Computed values

harmonic transition-state theory on rev-vdW-DF2 run on the reaction Br2* → 2 Br* on Si-terminated hexagonal MoSi2(10-11) (remark: this method missed its lab check on barriers; the surface itself rearranges; no saddle, as the path falls straight to the products; a reactant or product has no intact minimum) finished: log10 of the backward rate constant in s⁻¹ (300 °C, per site at unit coverages) = -11.3
harmonic transition-state theory on optB88-vdW//rev-vdW-DF2 run on CNH₂(a) → NH₂(a) + C(a), NbSi₂(101̄2), Si termination (remark: the same calculation in rev-vdW-DF2 missed its lab check on barriers) finished: log10 of the backward rate constant in s⁻¹ (300 °C, per site at unit coverages) = -2.8
harmonic transition-state theory on RPBE//rev-vdW-DF2 run on reaction cyclo[CCCHCHCH]* → CHCHCHCC* on Al-terminated θ-CuAl2(001) finished: log10 of the backward rate constant in s⁻¹ (300 °C) = 7.2
harmonic transition-state theory on RPBE//rev-vdW-DF2 run on surface reaction BH_ad → B_ad + H_ad on Mo(110) in the presence of 10.7 preadsorbed F per nm², lateral cell area: 1.12 nm² (remark: the layer has a lower arrangement that the search missed; the barrier may be too high, as the path starts above the reactants' lowest state) finished: log10 of the backward rate constant in s⁻¹ (300 °C, per site at unit coverages) = 8.6
harmonic transition-state theory on rev-vdW-DF2 run on dissociation of adsorbed SiClOH into SiOH* and Cl* on Si-terminated t-WSi₂(112) (tetragonal) (remark: this method missed its lab check on barriers; a lower minimum than the products' lies just after the saddle) finished: log10 of the backward rate constant in s⁻¹ (300 °C, per site at unit coverages) = 7.9
harmonic transition-state theory on r²SCAN+rVV10//rev-vdW-DF2 run on elementary step SiFI3* + * → SiFI2* + I* on TaSi2(10-12) with Si termination (remark: the same calculation in rev-vdW-DF2 missed its lab check on barriers; the surface itself rearranges) finished: log10 of the backward rate constant in s⁻¹ (300 °C, per site at unit coverages) = -3.7
harmonic transition-state theory on rev-vdW-DF2 run on step in which adsorbed NH₃ and adsorbed F react to give adsorbed NH₂ and adsorbed HF on Ru(0001) (remark: this method missed its lab check on barriers) finished: log10 of the backward rate constant in s⁻¹ (300 °C, per site at unit coverages) = 10.2
harmonic transition-state theory on RPBE//rev-vdW-DF2 run on reaction Co(iPr-amd)2* → Co(CH3CH(CH2)NC(CH3)NCH(CH3)CH3)(iPr-amd)* + H* on Co/Si-terminated CoSi(100), iPr-amd: N,N'-diisopropylacetamidinate (remark: may be bound too weakly, as this method favours another spin; the barrier may be too low, as DFT didn't follow the whole path) finished: log10 of the backward rate constant in s⁻¹ (300 °C, per site at unit coverages) = 8.0, log10 of the reaction probability per collision from the gas (300 °C) = -13.7
harmonic transition-state theory on r²SCAN+rVV10//rev-vdW-DF2 run on ring scission on Ir(111) (*cyclo[BBB] → *BBB) (remark: the same calculation in rev-vdW-DF2 missed its lab check on barriers; no saddle, as the path falls straight to the products; a reactant or product has no intact minimum) finished: log10 of the backward rate constant in s⁻¹ (300 °C) = 2.7
harmonic transition-state theory on RPBE//rev-vdW-DF2 run on reaction Al(iPr-amd)(CH3)2* → Al(iPr-amd)(CH3)* + CH3* on Al/Co-terminated CoAl(110), iPr-amd: N,N'-diisopropylacetamidinate finished: log10 of the backward rate constant in s⁻¹ (300 °C, per site at unit coverages) = -0.6, log10 of the reaction probability per collision from the gas (300 °C) = -21.1
harmonic transition-state theory on optB88-vdW//rev-vdW-DF2 run on splitting of Zn(C₂H₅)Cl* into co-products ZnCl* and C₂H₅* on the (111) face of rhodium (remark: the same calculation in rev-vdW-DF2 missed its lab check on barriers; only an estimate, as no saddle converged; a reactant or product has no intact minimum) finished: log10 of the backward rate constant in s⁻¹ (300 °C, per site at unit coverages) = 6.9
harmonic transition-state theory on rev-vdW-DF2 run on NH₃_ads + F_ads → NH₂_ads + HF_ads over IrSi(011) with Si termination (cell axes b < a < c) (remark: this method missed its lab check on barriers; a lower minimum than the products' lies just after the saddle; no saddle was found on the path) finished: log10 of the backward rate constant in s⁻¹ (300 °C, per site at unit coverages) = 11.8